Calculated properties

HSE06 gives Fr4K2I3Cl3 (#164) an average volume per atom of 48.4 Å³/atom.
rVV10 predicts that CoMg4 (#221) has an average volume per atom of 22.4 Å³/atom.
PBEsol gives Rb2TlP (#38) an average volume per atom of 36.9 Å³/atom.
MACE-MPA-0 (machine-learned potential) predicts that YRhGe (#62) has an average volume per atom of 19.1 Å³/atom.
PBEsol predicts that Ti4Ag4Cu4AlGa3 (#215) has an average volume per atom of 14.6 Å³/atom.
r2SCAN+D4 gives AgCu4 (#139) an average volume per atom of 12.5 Å³/atom.
PBEsol predicts that Mg2In7 (P-31m) has an average volume per atom of 24.5 Å³/atom.
rev-vdW-DF2 predicts that Hf2ZrSnS8 (C2/m) has an average volume per atom of 22.9 Å³/atom.
PBEsol gives Sr3CaPd2Ni2As8 (Cm) an average volume per atom of 20.3 Å³/atom.
PET-OMat-S (machine-learned potential) gives Fe2Sb3 (R-3c) an average volume per atom of 19.3 Å³/atom.
PBEsol gives Heusler TiPd2Al an average volume per atom of 14.7 Å³/atom.
PBEsol gives InGaAl4Sb4As2 (#8) an average volume per atom of 27.9 Å³/atom.
r2SCAN predicts that Cs2PbSn2Te4 (C2/m) has an average volume per atom of 40.7 Å³/atom.
r2SCAN predicts that CaCdFe2Ge4O12 (#5) has an average volume per atom of 12.1 Å³/atom.
PET-OMAD-S (machine-learned potential) predicts that Sr4PdAu7Sn2Ge6 (#121) has an average volume per atom of 21.6 Å³/atom.
PBEsol gives BiGaO3 (Pcca) an average volume per atom of 13.8 Å³/atom.